Computed values

PuAg<sub>6</sub>F<sub>12</sub> (No. 148)
functional: DFT (r2SCAN)
closest Pu–F contact distance: 2.15 Å
closest Ag–F contact distance: 2.22 Å

KFe<sub>2</sub>P<sub>2</sub>O<sub>8</sub> (No. 14)
functional: r2SCAN+U
closest P–O contact distance: 1.52 Å
closest Fe–O contact distance: 1.95 Å
closest K–O contact distance: 2.80 Å

Cu<sub>4</sub>YAs<sub>2</sub> (No. 136)
functional: DFT (r2SCAN)
closest Cu–As contact distance: 2.41 Å
closest Y–As contact distance: 2.96 Å

Cu<sub>2</sub>BaSbAs (No. 129)
functional: DFT (r2SCAN)
closest Cu–As contact distance: 2.53 Å
closest Cu–Sb contact distance: 2.67 Å
closest Ba–As contact distance: 3.40 Å

Au<sub>3</sub>SrSi (No. 107)
functional: DFT (r2SCAN)
closest Au–Si contact distance: 2.40 Å
closest Sr–Au contact distance: 3.35 Å

Al<sub>2</sub>Ca<sub>5</sub>As<sub>6</sub> (No. 55)
functional: DFT (r2SCAN)
closest Al–As contact distance: 2.45 Å
closest As–As contact distance: 2.50 Å
closest Ca–As contact distance: 2.97 Å

UAg<sub>3</sub>S<sub>4</sub> (No. 13)
functional: DFT (r2SCAN)
closest U–S contact distance: 2.58 Å
closest Ag–S contact distance: 2.64 Å

Cs3UI2Cl6 (C2/m)
functional: r2SCAN+U
closest U–Cl contact distance: 2.52 Å
closest Cs–Cl contact distance: 3.58 Å
closest Cs–I contact distance: 3.72 Å

BaP4O11 (P21/c)
functional: DFT (r2SCAN)
closest P–O contact distance: 1.46 Å
closest Ba–O contact distance: 2.61 Å

Mn<sub>2</sub>ZnO<sub>4</sub> (No. 8)
functional: r2SCAN+U
closest Mn–O contact distance: 1.89 Å
closest Zn–O contact distance: 1.95 Å

CoGdTeO<sub>6</sub> (No. 163)
functional: r2SCAN+U
closest Co–O contact distance: 1.91 Å
closest Te–O contact distance: 1.93 Å
closest Gd–O contact distance: 2.33 Å

AgP<sub>2</sub> (No. 12)
functional: DFT (r2SCAN)
closest P–P contact distance: 2.22 Å
closest Ag–P contact distance: 2.55 Å

Ni<sub>4</sub>Hf<sub>3</sub>As<sub>4</sub> (No. 6)
functional: DFT (r2SCAN)
closest Ni–As contact distance: 2.35 Å
closest Hf–As contact distance: 2.58 Å

CuPd<sub>3</sub>Sb (No. 11)
functional: DFT (r2SCAN)
closest Pd–Cu contact distance: 2.55 Å
closest Pd–Sb contact distance: 2.67 Å

Pd2Br6Cl (C2/c)
functional: r2SCAN+rVV10
closest Pd–Br contact distance: 2.45 Å
closest Br–Cl contact distance: 2.60 Å

Hf2Ni4GaAl (P-3m1)
functional: DFT (r2SCAN)
closest Ni–Al contact distance: 2.43 Å
closest Ni–Ga contact distance: 2.43 Å
closest Hf–Ni contact distance: 2.68 Å